{"compound": "La2Pt4AlGe3", "space_group": "P-4m2", "system": "neutral Pt vacancy (site 1 of 3), 30-atom cell", "method": "HSEsol", "density of electronic states g(E) within roughly 0.4 eV on either side of the Fermi level [states/eV per atom]": 0.410}
{"compound": "Au2Ag3In2", "space_group": "C2/m", "system": "Pd substituting for Ag (next to 5 Ag, 4 Au and 3 In), 1 in 12", "method": "PET-OMat-S (machine-learned potential)", "energy of substitution [eV]": -0.5}
{"compound": "ordered Sn₀.₂Ge₀.₈", "space_group": "Cm", "system": "Bi_Sn (site 1 of 2), 1 in 6", "method": "LDA", "density of electronic states g(E) within roughly 0.4 eV on either side of the Fermi level [states/eV per atom]": 0.170}
{"compound": "ZnCu₂Mg₄", "space_group": "R3̄m", "method": "PBEsol", "density of electronic states g(E) within roughly 0.2 eV on either side of the Fermi level [states/eV per atom]": 0.296}
{"compound": "Sn₂SrBaF₁₂", "space_group": "R3̄m", "method": "PBEsol", "remark": "doubtful", "hole eff. mass (directional harmonic avg.) [mₑ]": 3.183}
{"compound": "Sn₄IrPd₃La₂", "space_group": "C222", "system": "Zn_Pd (4-fold site), 1 in 9", "method": "PBEsol", "density of electronic states g(E) within roughly 0.4 eV on either side of the Fermi level [states/eV per atom]": 0.558}
{"compound": "Sn₃TiS₆Te₂", "space_group": "P3m1", "system": "Cl_S (site 3 of 6), 1 in 24", "method": "r2SCAN+D3(BJ)", "a [Å]": 3.704, "c [Å]": 24.63, "average distance from the dopant site to its 3 nearest neighbors [Å]": 2.758, "lattice volume change on a per-atom basis [%]": 0.695}
{"compound": "TiZrSe₂S₂", "space_group": "P2/m", "method": "rev-vdW-DF2", "density of electronic states g(E) within roughly 0.4 eV on either side of the Fermi level [states/eV per atom]": 0.242}